{"compound": "In2AsP", "space_group": "P-4m2, tetragonal", "system": "neutral Cu_i defect, relative to the pure elements, supercell of 32 atoms", "method": "DFT-PBEsol", "formation energy [eV]": 1.52}
{"compound": "K3TaNb2O9", "space_group": "P4mm", "system": "neutral O vacancy (site 5 of 6), 30-atom cell, from the pure elements", "method": "MACE-MPA-0+D3(BJ) (machine-learned potential)", "formation energy [eV]": 5.60}